First-principles data

Si0.5Ge0.5(100)-(2×1) surface, each dimer atom capped by one H, etch step (*Ge)2(*SiH)GeF + HF(g) + H2O(g) → (*Ge)2GeF2 + *SiH2 + H2O(g) (HF breaking the Ge-Si dimer bond, with H2O as the proton's relay), 1.22 nm² surface cell | transition-state theory on HSE06-D3(BJ)//r²SCAN+rVV10 (remark: r2SCAN+rVV10 missed its lab check on barriers; one random arrangement of the alloy) | log10 k (k in s⁻¹) at 25 °C, starting from the adsorbed state: -13.1 | log10 k (k in s⁻¹) at 250 °C, starting from the adsorbed state: -2.5 | log10 k (k in s⁻¹) at 600 °C, starting from the adsorbed state: 3.2
Si(111), with one H on each top Si atom, etch step (*Si)Ge(OH)3 → *Si(OH) + Ge(OH)2(g) (Ge(OH)2 leaving), 1.15 nm² cell | transition-state theory on ωB97M-V//r²SCAN+rVV10 with a CCSD(T) cluster correction (remark: r2SCAN+rVV10 missed its lab check on barriers) | base-10 logarithm of the rate constant over the barrier, in s⁻¹, at 25 °C: -8.3 | base-10 logarithm of the rate constant over the barrier, in s⁻¹, at 250 °C: 0.6 | base-10 logarithm of the rate constant over the barrier, in s⁻¹, at 600 °C: 5.3
OH-terminated α-quartz SiO2(0001) (9.7 geminal silanols/nm²), etch step (*O)2SiF(OH) + HF(g) + HF(g) → (*O)SiF2(OH) + *OH + HF(g) (HF breaking the Si-O back bond, with a second HF as the proton's relay), 1.44 nm² surface cell | transition-state theory on RPBE//r²SCAN+rVV10 (remark: r2SCAN+rVV10 missed its lab check on barriers; a higher saddle may lie on the way; the saddle may be that of another motion) | log10 k (k in s⁻¹) at 25 °C, starting from the adsorbed state: -20.2 | log10 k (k in s⁻¹) at 250 °C, starting from the adsorbed state: -6.4 | log10 k (k in s⁻¹) at 600 °C, starting from the adsorbed state: 1.0